Calculations on Se substituting for S (site 2 of 2) in Y6As2PS3 in P-1 (1 in 9) with HSE06 hybrid DFT yield a substitution energy of 0.4 eV.
With SevenNet-0 (machine-learned potential), we obtain for cubic Pt<sub>6</sub>AlIn in #225 a ν<sub>VRH</sub> of 0.399, a v<sub>L</sub> (polycrystal) of 4.074 km s⁻¹, a polycrystalline shear wave velocity of 1.669 km s⁻¹ and a Debye temperature from elastic constants of 223.5 K.
Calculations on monoclinic In<sub>6</sub>AsSb<sub>5</sub> in #5 with N12 yield a computed HOMO-LUMO gap of 0.000 eV.
With r2SCAN meta-GGA, we obtain for the (11-20) surface of Au4In2Sb in R-3m (5.4 Å film) (remark: doubtful) a density of electronic states g(E) within roughly 0.2 eV on either side of the Fermi level of 0.458 states/eV per atom.
With r2SCAN meta-GGA, we obtain for a (010)-oriented surface of monoclinic BaCuCrTe<sub>3</sub> in #11 (6.3 Å film) a surface energy σ of 0.5 J m⁻².
With r2SCAN+SOC, we obtain for a (001)-oriented surface of monoclinic Sc<sub>3</sub>Hf<sub>2</sub>N<sub>4</sub> in #12 (6.7 Å film) a density of electronic states g(E) within roughly 0.2 eV on either side of the Fermi level of 0.591 states/eV per atom.
With r2SCAN meta-GGA, we obtain for F substituting for O (next to 6 Ba) in Ba3NiO5 in I4/mcm (1 in 20) a lattice constant a of 7.275 angstrom, a lattice constant c of 11.58 angstrom, a mean dopant–neighbour distance over the 6 closest atoms of 2.837 angstrom and a volume change per atom of -0.002 %.
With DFT-LDA, we obtain for a neutral rhodium vacancy (V<sub>Rh</sub>) in anti-NiAs-type RhB (32-atom cell, B-rich) (remark: doubtful: it includes the strain energy of another functional's geometry) a defect formation enthalpy ΔH<sub>f</sub> of 2.5 eV.
Calculations on Cu3Au-type TaIr<sub>3</sub> with DFT-LDA yield a density of electronic states g(E) within roughly 0.4 eV on either side of the Fermi level of 0.427 states/eV per atom.
With MACE-MPA-0 (machine-learned potential), we obtain for a neutral copper-on-silver antisite (Cu<sub>Ag</sub>) (site 1 of 3) in orthorhombic Au<sub>6</sub>Ag<sub>5</sub>Cu in #71 (36-atom cell, from the pure elements) a defect formation enthalpy ΔH<sub>f</sub> of 0.2 eV.
With HSE06 hybrid DFT, we obtain for carbon substituting for selenium (C<sub>Se</sub>) in stannite-type Cu<sub>2</sub>ZnSnSe<sub>4</sub> (1 in 16) (remark: doubtful: the run may have ended in a false, metastable or unconverged electronic or spin state) a computed largest E<sub>g</sub> near the Fermi energy of 0.263 eV and a computed HOMO-LUMO gap of 0.000 eV. Measurements on undoped Cu2ZnSnSe4 (kesterite) find a band gap of 1.0 eV (direct).
Calculations on tetragonal CdO in #140 with OFR2 (remark: doubtful: it includes the strain energy of another functional's geometry) yield a ΔE<sub>f</sub> of -1.0 eV atom⁻¹. Experiment gives CdO (cubic, Fm-3m) a formation enthalpy of -258.4 kJ/mol (298 K).
Calculations on a (11-20)-oriented surface of rhombohedral SrLa<sub>2</sub>P in #160 (8.1 Å film) with r2SCAN meta-GGA yield an average nearest-neighbor distance of 3.159 angstrom, a z<sub>max</sub> − z<sub>min</sub> of the slab's atomic positions of 6.423 angstrom and a shortest interatomic contact of 2.760 angstrom.
Calculations on tantalum substituting for silver (Ta<sub>Ag</sub>) in tetragonal Ti<sub>2</sub>Ag in #139 (1 in 9) with DFT (PBEsol) yield a density of electronic states g(E) within roughly 0.4 eV on either side of the Fermi level of 0.842 states/eV per atom.
Calculations on a neutral carbon interstitial defect (C<sub>i</sub>) in tetragonal TiTe in #109 (36-atom cell, Ti-rich) with r2SCAN+SOC yield a defect formation enthalpy ΔH<sub>f</sub> of 2.0 eV.
With r2SCAN meta-GGA, we obtain for tetragonal MgCdZn<sub>2</sub>O<sub>4</sub> in #119 a ΔE<sub>f</sub> of -1.7 eV atom⁻¹.
With SevenNet-0 (machine-learned potential), we obtain for monoclinic Hg<sub>4</sub>Zn<sub>3</sub>Cd<sub>3</sub>S<sub>6</sub>Te<sub>4</sub> in #8 a polycrystalline shear wave velocity of 1.341 km s⁻¹ and a Debye temperature from elastic constants of 148.1 K.
With rigid-ion Morse (force field), we obtain for a (100)-oriented surface of orthorhombic BaMg<sub>2</sub>O<sub>3</sub> in #71 (8.9 Å film) a surface energy σ of 1.3 J m⁻².
Calculations on tin substituting for arsenic (Sn<sub>As</sub>) (site 2 of 3) in orthorhombic Ca<sub>2</sub>TiNi<sub>3</sub>As<sub>4</sub> in #21 (1 in 12) with HSE06 hybrid DFT yield a density of electronic states g(E) within roughly 0.4 eV on either side of the Fermi level of 0.328 states/eV per atom.
With r2SCAN+rVV10, we obtain for orthorhombic Cd<sub>2</sub>HgTe<sub>3</sub> in #31 a ΔE<sub>f</sub> of -0.4 eV atom⁻¹.
Calculations on a (101)-oriented surface of tetragonal Ir<sub>4</sub>Cu in #87 (12.8 Å film) with r2SCAN+SOC yield a work function φ of 4.9 eV.
Calculations on monoclinic Mn<sub>2</sub>Fe<sub>3</sub>Ni<sub>2</sub> in #12 with MEAM (force field) (remark: not the ground state; without LO-TO splitting) yield a highest phonon wavenumber at q = 0 (without LO–TO splitting) of 257 1/cm.
Calculations on a (001)-oriented surface of orthorhombic Ni<sub>2</sub>B in #62 (12.5 Å film) with PET-OMat-S (machine-learned potential) yield a surface energy σ of 2.2 J m⁻².
Calculations on nickel substituting for cobalt (Ni<sub>Co</sub>) (6-fold site) in hexagonal Co<sub>2</sub>Al<sub>5</sub> in #194 (1 in 8) with r2SCAN meta-GGA yield a substitution energy of -0.2 eV.